{"compound": "Ba₃AgSbO₆", "space_group": "R3̄c, no. 167", "system": "(112̄0) face", "method": "DFT (r2SCAN)", "ionization potential [eV]": 3.31}
{"compound": "Mg2PdO4", "space_group": "P4122", "method": "DFT (r2SCAN)", "density [g/cm³]": 4.79, "energy above competing phases [meV/atom]": -19, "cohesive energy [eV/atom]": 4.65}
{"compound": "K₂Mn(SO₄)F₃", "space_group": "Pbcn, no. 60", "system": "neutral vacant oxygen site", "method": "r2SCAN+U", "change of the net moment by a vacancy [μB]": 0.00}
{"compound": "KIn₂VN₄", "space_group": "P3₁21, no. 152", "system": "copper in an interstitial position", "method": "DFT (r2SCAN)", "remark": "may include the filling of a band", "binding energy of one added Cu atom [eV]": -2.21}